First-principles data

compound  space group  system  functional  remark  result
Cu3Ni2Pt  P-6m2, No. 187  -  r2SCAN  -  formation energy from the elements 0.04 eV per atom
tin monoxide (SnO)  Pmn2_1, No. 31  (001) plane strained biaxially by -2%  rVV10  -  total energy per atom referenced to zero strain 2.571 meV atom⁻¹; mean in-plane normal stress in the tension-positive convention -1.061 GPa
CaF6LaNa  P3, No. 143  (0001) in-plane biaxial strain of -3%, no out-of-plane cell relaxation  HSE06+BSE  doubtful  lowest direct exciton binding energy 2.456 eV; lowest optically allowed excitonic transition energy 7.558 eV; refractive index n at 589 nm with electron-hole interaction 1.568
PdSbSr  P-6m2, No. 187  -  PET-OMAD-S (machine-learned potential)  -  frequency of the lowest Γ-point optical mode (negative values denote imaginary frequencies) 71.91 cm⁻¹
OZr2  Pnnm, No. 58  -  r2SCAN  -  cell parameter a 5.163 Å; b-axis lattice constant 5.739 Å; c 3.217 Å; density ρ 6.915 g/cm3; ⟨dNN⟩ 2.288 Å
Cu8Mn  I4/mmm, No. 139  -  HSEsol  not the ground state  calculated energy band gap 0.00 eV
silver dicyanamide (AgC2N3)  Pnma, No. 62  -  B1WC  -  calculated Eg (direct) 5.018 eV
Ag3Au5  Amm2, No. 38  -  LDA  -  mean density of states in a window of roughly ±0.2 eV centred on EF 0.306 states/eV per atom